| crystal | symmetry | system | functional | theoretical bandgap energy [eV] |
|---|---|---|---|---|
| KSrGdWO6 | F-43m | - | hybrid DFT (HSE06) | 3.90 |
| Ir3Si | I4/mcm, no. 140 | - | DFT (r2SCAN) | 0.00 |
| Pt3MnO6 | Cmmm, no. 65 | - | r2SCAN+U | 0.49 |
| BiSbCl6 | P21 | - | hybrid DFT (HSE06) | 4.18 |
| LiPO3 | Pbcm, no. 57 | start: r²SCAN | GW (G0W0@r2SCAN) | 9.84 |
| ReCrO6 | P1, no. 1 | - | DFT (r2SCAN) | 0.96 |
| YOI | P4/nmm, no. 129 | - | DD-RSH-CAM with spin-orbit coupling | 4.85 |
| TaLa2SbO8 | P-1, no. 2 | - | hybrid DFT (HSE06) | 5.07 |
| Au4I3Cl | Cmm2, no. 35 | start: r²SCAN | GW (G0W0@r2SCAN) | 2.46 |
| Ni3SrO6 | C2/m, no. 12 | - | DFT (r2SCAN) | 0.25 |
| RbCs2I3 | C2/m, no. 12 | - | HSEsol | 4.82 |
| Sn3Ni2Sc3Li3 | P3m1, no. 156 | - | DFT (r2SCAN) | 0.07 |